DFT results

formula  space group  case  experiment  functional  result
(11-1) Mn2B5 surface  #12  NSP calculation  -  GGA-PBEsol  work function Φ 4.75 eV
SrAg2As2O7  #5  -  -  r²SCAN  total magnetic moment per atom 0.00 Bohr magnetons per atom
TiGe3  #11  -  -  PET-MAD, harmonic, on a structure that the potential relaxed and DFT didn't  minimum optical mode frequency at Γ from a machine-learning force field (MLFF, imaginary modes negative) 13 cm⁻¹; ML-potential frequency of the top Gamma-point phonon excluding the LO shift 308 cm⁻¹; lowest phonon frequency at cell-doubling wavevectors from a machine-learning potential (negative if imaginary) 6 cm⁻¹; wavenumber of the largest imaginary mode from a machine-learned force field (written as negative, 0 if absent) 0 cm⁻¹; maximum phonon frequency (machine-learning potential) 308 cm⁻¹; ⟨ωph⟩ (ML potential) 188 cm⁻¹
SrTiO2(TeO3)  #2  -  -  r²SCAN  enthalpy of formation -2.54 eV/atom
RuV2O6  #4  -  -  r²SCAN+U  total magnetic moment per atom 0.00 Bohr magnetons per atom
CdTe  P6422  -  CdTe (β, F-43m): band gap 1.44 eV (300 K)  r²SCAN+rVV10  theoretical minimum direct energy gap 0.80 eV
Lu2VO5  #11  -  -  r²SCAN+U  enthalpy of formation -3.44 eV/atom
InAl3P4  #215  -  -  HSE  theoretical minimum direct energy gap 2.41 eV